Simulation summary

| Compound | Symmetry | Functional | Mean atomic volume [Å³/atom] |
|---|---|---|---|
| SrAu$_2$SnS$_4$ | No. 23 | PET-OMat-S (machine-learned potential) | 26.9 |
| Rb$_2$MgFeH$_6$ | No. 164 | AM05 | 15.2 |